hexagonal TiNi5 [P6_3/mmc, #194] was studied in MEAM (force field), where its VRH shear modulus G equals 65.29 GPa, its isotropic Young's modulus in the Voigt–Reuss–Hill (VRH) scheme equals 172.8 GPa, its energy relative to the Cmmm phase equals 21.98 meV atom⁻¹, its Poisson's ratio (Voigt–Reuss–Hill average) equals 0.323, its aggregate compressional wave velocity V_P equals 5.646 km s⁻¹ and its S-wave velocity of the polycrystalline material equals 2.886 km s⁻¹. monoclinic Sc3WN4 [P2/c, #13] was studied in r2SCAN meta-GGA, where its D(E) averaged from about 0.4 eV below to about 0.4 eV above E_F equals 0.166 states/eV per atom. rhombohedral Y4Au2InGa [R-3m, #166] was studied in MS0, where its ΔE_f equals -0.81 eV per atom. rhombohedral Lu4AuCu2Ga [R-3m, #166] (keeping the Sc4AuCu2Ga lattice) was studied in DFT (PBEsol), where its D(E) averaged from about 0.2 eV below to about 0.2 eV above E_F equals 0.591 states/eV per atom, its VRH shear modulus G equals 48.10 GPa, its isotropic Young's modulus in the Voigt–Reuss–Hill (VRH) scheme equals 129.8 GPa, its C11 equals 222.7 GPa, its C12 equals 109.7 GPa and its C13 equals 96.88 GPa. Within PBEsol+DMFT, ThCr2Si2-type BaPd2As2 [I4/mmm, #139] (P = 1.5 GPa) is found to have a largest long-lived d-shell local moment in the paramagnetic state of 0.022 Bohr magnetons, a largest instantaneous d-shell magnetic moment of 0.707 Bohr magnetons and a mass enhancement factor of 1.022. Within HSE06 hybrid DFT, orthorhombic AgGaSe2 [Aem2, #39] (remark: doubtful: it includes the strain energy of another functional's geometry) is found to have an energy difference ΔE with respect to the I-42d ordered configuration of 49.91 meV atom⁻¹. trigonal CoAg4Cu5 [P3m1, #156] was studied in PET-OMat-S (machine-learned potential), where its bulk elastic modulus equals 117 GPa. trigonal In3Ga2BSb6 [P3m1, #156] (under biaxial strain of +2% in the (11-20) plane) was studied in DFT (PBEsol), where its strain-induced change in total energy equals 6.333 meV atom⁻¹ and its direction-averaged in-plane stress σ_ip (positive for tension) equals 1.872 GPa. Within AM05, tetragonal MoWS6 [P4mm, #99] is found to have a D(E) averaged from about 0.2 eV below to about 0.2 eV above E_F of 0.260 states/eV per atom. Within BLYP, TaMo7 [P4/mmm] (-1.6% uniaxial strain along [110]) (remark: doubtful) is found to have a D(E) averaged from about 0.2 eV below to about 0.2 eV above E_F of 0.540 states/eV per atom. Within HSE06 hybrid DFT, tetragonal MnCo2Fe9 [P4/mmm, #123] (remark: doubtful: the cell isn't fully relaxed) is found to have a net magnetization of 2.90 μB per atom. tetragonal K2NaLaF6 [I4/m, #87] (under biaxial strain of -0.75% in the (001) plane) was studied in HSE06 hybrid DFT, where its average electron effective mass equals 0.57 mₑ. orthorhombic La4NiO8 [Cmmm, #65] (+1% [001] uniaxial strain) was studied in r2SCAN meta-GGA, where its maximum first-shell Ni–neighbour separation r_max equals 2.000 Å and its mean transverse normal strain equals -0.307 %. Within r2SCAN meta-GGA, trigonal TaW4MoAs6 [P3m1, #156] (-0.8% [0001] uniaxial strain) is found to have a D(E) averaged from about 0.4 eV below to about 0.4 eV above E_F of 0.935 states/eV per atom, a strain-induced change in total energy of 0.581 meV atom⁻¹ and an applied uniaxial stress (σ > 0 for tension) of -1.738 GPa. Within BEEF-vdW, trigonal Ba3Mn2FeO9 [P3m1, #156] (under biaxial strain of +0.75% in the (0001) plane) is found to have a D(E) averaged from about 0.4 eV below to about 0.4 eV above E_F of 0.468 states/eV per atom, a spin polarization ratio near the Fermi energy of 27.03 % and a maximum atom-resolved spin moment of 3.252 Bohr magnetons. Within r2SCAN meta-GGA, In2PSb [P-4m2] (at 6 GPa) is found to have a relative volume variation of -7.916 %.